Computed values

Compound  Space group  Case  Theory  Remark  Result
TiSi2  Cmcm  free-standing 1.51 nm diameter [001] nanowire, 45 atoms per repeat, as Ti15Si30, 300 K, current along the wire  PBEsol on rescaled r2SCAN geometries  not checked against measurements  G_ball 5.86 G₀; conductance per unit cross-section in the ballistic limit 0.257 ×10¹⁵ S/m²; ballistic conductance per unit area relative to bulk 0.670; σ/σ_bulk (same constant τ) 0.308; majority-spin ballistic conductance fraction G_maj/(G_maj + G_min) 50 %
monoclinic ZrO2  P21/c  F on O's site next to N on O's site, charge -1, spin 1/2, on the O site with 4 Zr at a mean 2.21 Å and the O site with 3 Zr at a mean 2.09 Å, about C1 symmetry, nucleus: Zr with 7 O at 2.08 to 2.26 Å, 3.24 Å from the atom with the most spin  DD-PBE0 on HSE06 geometries  -  Voronoi spin population of the atom 0.177 electrons
alpha-aluminum(III) oxide  -  C–C defect pair (C_O–C_O), most stable geometry for each charge state  r2SCAN  not checked against measurements  charge-state transition level (2+/+) referenced to the VBM 2.77 eV; dε(+2/+1)/dP, referenced to the VBM -8 meV/GPa; pressure derivative of the (+2/+1) level depth below the conduction-band minimum 58 meV/GPa
cubic yttrium sesquioxide  -  F–Hf defect pair (F_O–Hf_Y), charge -1, spin 1/2, on the Y site with 6 O at a mean 2.28 Å, about C1 symmetry, nucleus: Hf with 5 O at 2.05 to 2.43 Å, part of the defect, 3.96 Å from the atom with the most spin  r2SCAN on HSE06 geometries  -  Voronoi spin population of the atom 0.004 electrons
H interstitial in amorphous In-Ge-O (In:Ge = 5:1)  -  charge +1 (hydroxyl), O–In bond lengths 2.15, 2.22 and 2.47 Å, H to next O 1.84 Å  r2SCAN  a learned potential made the glass; this method's wavenumbers just missed their lab check  ν_O-H (harmonic) 3270 cm^-1; oxygen–hydrogen bond length 0.989 Å; Bader charge of H 0.60 e
a-InGaO (In:Ga = 1:5)  -  O atom (bonded to 3 Ga; 2.58 Å from the defect) at interstitial H (charge -1; as H on metal; nearest metals Ga at 1.5 Å, Ga at 2.2 Å, Ga at 2.6 Å, Ga at 3.2 Å and Ga at 3.3 Å)  r2SCAN  such values missed their lab check; a learned potential made the glass; usually not the lowest form at this charge  electric quadrupole coupling constant C_Q of the O-17 nucleus -4.48 MHz; asymmetry parameter η of the electric field gradient tensor 0.69
a shorted capacitor of polar (Pca21) HfO2 (001) between W(110) electrodes  -  8 cation planes thick, bcc W strained to fit the film, abrupt single-domain model, polarization counted from cubic fluorite, polarized from bottom to top, with one O moved from the film's outermost layer into the electrode at the bottom interface, one per 79 Å², neutral cell  r2SCAN+rVV10  not checked against measurements  electrons transferred from defect to bottom-electrode atoms (Bader) -0.35; Bader electron transfer from the defect to the top electrode atoms -0.04; Bader partial charge of the migrated O -1.18 e; insertion depth of the moved O relative to the first metal plane of the electrode 0.65 Å
wurtzite aluminium nitride  -  Ni atom occupying an Al lattice site, charge -1, spin 1, about Cs symmetry, nucleus: Al with 4 N at 1.84 to 1.91 Å, 3.09 Å from the atom with the most spin, mean of 2 alike  HSE06  the isotropic part lacks core polarization  smallest-magnitude principal component of A(²⁷Al) 4.48 MHz; intermediate-magnitude principal value of the ²⁷Al hyperfine tensor 4.76 MHz; largest-magnitude principal value of the ²⁷Al hyperfine tensor 6.73 MHz
a-GaZnO (Ga:Zn = 5:1)  -  O atom (bonded to 3 Ga; 3.28 Å from the defect) at interstitial H (charge +1; as a hydroxyl; nearest metals Ga at 2.3 Å, Zn at 2.3 Å, Ga at 2.7 Å, Ga at 3.0 Å and Ga at 3.6 Å)  HSE06 on r2SCAN geometries  such values missed their lab check; a learned potential made the glass  electric quadrupole coupling constant C_Q of the O-17 nucleus 5.68 MHz
nickel monosilicide  Pnma  Br interstitial, Br replaces Si, displaced Si sits on a Ni site, displaced Ni goes off-lattice (lowest-energy site), 6 Ni/3 Si neighbours, Br delivered from HBr with H2 evolved  PBEsol on rescaled r2SCAN geometries  not checked against measurements; the small cell strains the interstitial, raising its energy  E_sol (no ZPE) 5.67 eV; impurity solution energy after r2SCAN zero-point correction 5.67 eV
an O vacancy near the interface of SiO2 on Si(001)  -  3.1 Å into the amorphous SiO2 from interface 2, at a site bonded to 2 Si  TASK  one site in one model; one charge is only metastable; its rebonding leaves an atom further out short of a bond; the defect moves or rebonds away from this site; not converged with the cell's size; the same calculation in HSE06 missed its lab check  thermodynamic charge-state transition energy (+2/0) from the top of the silicon valence band -1.09 eV
amorphous oxide with a metal composition of In:Ga:Zn = 1:1:4  -  metal with a share of the trapped electrons at an O vacancy holding one H (charge -1; with two electrons trapped on metals)  r2SCAN ΔSCF  not checked against measurements; a learned potential made the glass; without the cell's charged background, about 0.2 eV higher per unit of positive charge; some sites may ionize in a larger cell; some sites include a lasting rearrangement of the glass; most sites are probably less stable than at charge +1  mean Ga 2p core-level binding-energy shift over 7 Ga sites (relative to the Ga mean in the defect-free film) -0.52 eV; lower end of the range of Ga 2p binding-energy shifts ΔEb at 7 Ga sites (zero at the Ga mean of the film without defects) -1.26 eV; ΔBE(Ga 2p) relative to the Ga mean in the defect-free film (max of 7 Ga sites) 0.06 eV
GeO2 on Ge(001)  -  interstitial H (charge 0; spin moment 1 μB; 2.4 Å into the amorphous GeO2 from the interface; nearest its centre are H at 0.0 Å, O at 1.0 Å and O at 2.2 Å) in a stack  PBEsol on HSE06 geometries  atoms' shifts narrowly missed their lab check; one small model of the interface; the H stays a proton, with its electrons on the stack's own atoms  O 1s ΔBE due to the defect (initial state, single atom, r = 1.0 Å from the defect centre) -0.10 eV; O 1s ΔBE due to the defect (initial state, single atom, r = 2.2 Å from the defect centre) 0.34 eV; Ge 2p ΔBE due to the defect (initial state, single atom, r = 2.3 Å from the defect centre) -0.22 eV; O 1s ΔBE due to the defect (initial state, single atom, r = 3.0 Å from the defect centre) 0.12 eV; initial-state O 1s BE shift due to the defect for the atom with the 3rd highest of 3 distinct values 3.1 Å from its center -0.15 eV; initial-state ΔBE(O 1s) due to the defect (single atom, 2nd highest ΔBE of 3 site types 3.1 Å from defect center) 0.04 eV
rhombohedral lanthanum aluminium oxide  R-3c  Er atom occupying an Al lattice site  DD-RSH-CAM  -  r_min(Er–O), charge state q = +1 2.11 Å; Er off-site displacement, q = +1 0.05 Å; r_min(Er–O), charge state q = 0 2.11 Å; Er off-site displacement, q = 0 0.00 Å
4H-SiC  P63mc  Al on Si's site next to B on Si's site, 4H polytype, charge -1, spin 1/2, on the hexagonal site of Si and the quasi-cubic site of Si, about Cs symmetry, nucleus: B with 3 C at 1.60 to 1.66 Å, part of the defect, 2.5 Å from the atom with the most spin  HSE06  in a test radical the isotropic part was over 25% off the all-electron value  isotropic hyperfine parameter a for ¹¹B -1.38 MHz; axial part b of the boron-11 hyperfine tensor (where A∥ = a + 2b) 0.76 MHz
gaseous La(OH)(OiPr)2  -  name: hydroxodiisopropoxolanthanum  ωB97X-D3(BJ)  -  energy of zero-point vibrations 5.648 eV